harmonic transition-state theory on RPBE//rev-vdW-DF2 run on the reaction Al(CH3)2* + NiCl2* → Al(CH3)2Cl* + NiCl* on Al/Ni-terminated NiAl(110) (remark: the saddle is only one stage's, and another may be higher; DFT didn't follow the whole path) finished: log10 of the forward rate constant in s⁻¹ (200 °C, per site at unit coverages) = 5.3, log10 of the forward rate constant in s⁻¹ (300 °C, per site at unit coverages) = 6.4, log10 of the forward rate constant in s⁻¹ (400 °C, per site at unit coverages) = 7.2, log10 of the backward rate constant in s⁻¹ (300 °C, per site at unit coverages) = 7.4
DFT (r2SCAN) run on F_O in amorphous In-Zn oxide (In:Zn = 1:3), at an O site originally bonded to Zn at 1.92 Å, Zn at 1.96 Å, Zn at 1.99 Å, Zn at 2.02 Å, Fermi level at the conduction band minimum, against ½F2 and ½O2 (remark: a learned potential made the glass; not checked against measurements; one site in one model; includes a lasting rearrangement of the glass) finished: formation energy (charge +1) = -1.72 eV
r²SCAN+rVV10 run on bare W(110) surface, reaction Hacac → C5H7O2* + H* (by C-H scission; Hacac = acetylacetone (enol)), 1.13 nm² cell (remark: this method missed its lab check on barriers) finished: activation barrier (from the adsorbed state) = 0.19 eV, transition-state energy (relative to the separated reactants) = -2.93 eV
rev-vdW-DF2//r²SCAN+rVV10 run on crystalline LaCl3 in P63/m, etch reaction LaCl3(s) + 2 PMe3(g) → LaCl3(PMe3)2(g) (remark: only r2SCAN+rVV10 has a lab check's verdict) finished: overall reaction energy per atom removed = 1.12 eV